NaRb₅SOTe in P4mm
functional: GGA-PBEsol
mean atomic volume: 40.9 Å³ per atom

Al₅InN₆ in P31m
functional: r²SCAN
formation enthalpy: -1.41 eV/atom

TiPd2Zn in I4/mmm
functional: GGA-PBEsol
remark: doubtful
electron-phonon resistivity at 300 K: 43.7 μΩ-cm

Al₂ZnSe₄ in P4̄2m, +1.5% uniaxial strain along [110]
functional: GGA-PBEsol
E(ε) − E(0): 1.306 meV/atom
uniaxial stress (tension positive): 1.223 GPa

Sr₃BaSbBr₅ in Imm2
functional: r²SCAN
low-frequency dielectric constant: 8.4

Ni₄TeS₃ in Pm, +0.75% uniaxial strain along [100]
functional: r2SCAN+rVV10
mean atomic volume: 17.1 Å³ per atom

HgSrO₂ in P6₃/mmc
functional: MACE-MPA-0 (machine-learned potential)
formation enthalpy: -1.83 eV/atom

GaCsAsH in P3m1
functional: PET-OMAD-S (machine-learned potential)
remark: without LO-TO splitting
top zone-centre optical mode: 1603 1/cm